DFT results

DFT (r2SCAN) gives the (010) surface plane of orthorhombic CoSc$_3$ [Cmcm, No. 63] (without spin polarization) a work function of 3.44 eV.

vdW-DF3-opt2 gives rhombohedral As$_2$Ge$_3$Se$_6$ [R$\bar{3}$m, No. 166] a magnetic moment per atom of 0.00 μ_B/atom.

DFT (r2SCAN) predicts that hexagonal FGe$_9$Pd$_{18}$ [P$\bar{6}$, No. 174] (without spin polarization) has a heat of formation of -0.54 eV atom⁻¹.

DFT (r2SCAN) gives the (110) surface of Ca3Rh4Sn4 [I-43m] a work function of 3.45 eV.

DFT (r2SCAN) gives IrIn [C2/m] a magnetic moment per atom of 0.00 μ_B/atom.

DFT (r2SCAN) gives orthorhombic IrNaO$_4$Y [Amm2, No. 38] a heat of formation of -2.15 eV atom⁻¹.

r2SCAN+rVV10 gives LiGaSe2 [Pna21] a heat of formation of -1.04 eV atom⁻¹.

r2SCAN+rVV10 predicts that orthorhombic GeTi$_3$ [Cmcm, No. 63] (without spin polarization) has a V/N of 16.4 Å³/atom.

DFT (r2SCAN) gives rhombohedral Li$_3$Pd$_3$Tl$_2$ [R3m, No. 160] a magnetic moment per atom of 0.00 μ_B/atom.

r2SCAN+rVV10 predicts that orthorhombic CaCuGe$_3$Sr [Fmmm, No. 69] has a V/N of 22.4 Å³/atom.

hybrid DFT (HSE06) gives orthorhombic OPtY$_3$ [Cmcm, No. 63] a theoretical E$_g$ of 0.00 eV.

DFT (r2SCAN) gives a neutral vacancy on the silver sublattice (V$_{Ag}$) in orthorhombic AgCdGaTe$_3$ [C222$_1$, No. 20] (silver-rich environment) an energy of formation of 0.64 eV.